First-principles data

Q: What does harmonic transition-state theory on rev-vdW-DF2 give for CH<sub>3</sub>C(O)CC(CH<sub>3</sub>)O* → CH<sub>3</sub>CCC(CH<sub>3</sub>)O* + O* on Mo(110) (remark: this method missed its lab check on barriers)?
A: The log10 k<sub>f</sub>(200 °C) in s⁻¹ is 9.8, the log10 k<sub>f</sub>(300 °C) in s⁻¹ is 10.3, the log10 k<sub>f</sub>(400 °C) in s⁻¹ is 10.7 and the base-10 logarithm of the per-site reverse rate constant in s⁻¹ at 300 °C and unit coverages is -4.9.

Q: What does harmonic transition-state theory on rev-vdW-DF2 give for the reaction Ru(tmm)* → Ru(CH2C(CH)CH2)* + H* on Ru(10-11) (tmm: trimethylenemethane) (remark: this method missed its lab check on barriers)?
A: The log10 k<sub>f</sub>(200 °C) in s⁻¹ is 10.2, the log10 k<sub>f</sub>(300 °C) in s⁻¹ is 10.7, the log10 k<sub>f</sub>(400 °C) in s⁻¹ is 11.0 and the base-10 logarithm of the per-site reverse rate constant in s⁻¹ at 300 °C and unit coverages is 7.3.